Simulation summary

PBE0 predicts that Al2Ga3N3As2 [C2] (remark: doubtful: it includes the strain energy of another functional's geometry) has an energy of mixing from Ga5N3As2 and Al5N3As2 in the C2 structure of 19.29 meV/atom. LDA predicts that Al3Ga2N3As2 [C2] (remark: doubtful: it includes the strain energy of another functional's geometry) has an energy of mixing from Ga5N3As2 and Al5N3As2 in the C2 structure of 40.36 meV/atom. r2SCAN predicts that Al4 As2 Ga1 N3 [P1, No. 1] has an energy of mixing from Ga5N3As2 and Al5N3As2 in the C2 structure of 17.18 meV/atom.